Computed values

Task: estimate the PBE result for monoclinic MgGeN<sub>2</sub> in P2<sub>1</sub>/c.
Answer: average Mg-site bond length (4 nearest neighbors) 2.090 angstrom

Q: What does r2SCAN give for monoclinic Mg<sub>4</sub>SSe<sub>2</sub>Te in Cm?
A: The average Mg-site bond length (4 nearest neighbors) is 2.599 angstrom.

Task: estimate the r2SCAN result for monoclinic PbMg<sub>2</sub>SeTe<sub>2</sub> in Cm.
Answer: average Mg-site bond length (4 nearest neighbors) 2.753 angstrom

Q: What does PBE give for monoclinic ordered MgS<sub>0.5</sub>Te<sub>0.5</sub> in Cm?
A: The average Mg-site bond length (4 nearest neighbors) is 2.645 angstrom.

Task: estimate the PBEsol result for monoclinic ordered MgS<sub>0.25</sub>Se<sub>0.75</sub> in Pm.
Answer: average Mg-site bond length (4 nearest neighbors) 2.540 angstrom

Task: estimate the rev-vdW-DF2 result for monoclinic Mg<sub>3</sub>GeO<sub>4</sub> in Cm.
Answer: average Mg-site bond length (4 nearest neighbors) 2.017 angstrom